Computed values

Compound; Symmetry; Functional; Remark; Energy relative to the composition-weighted average of HfCl4 and TiCl4 in their P2/c forms [meV atom⁻¹]
Cl8 Hf1 Ti1; P2; HSE06 hybrid DFT; doubtful: it includes the strain energy of another functional's geometry; 0.637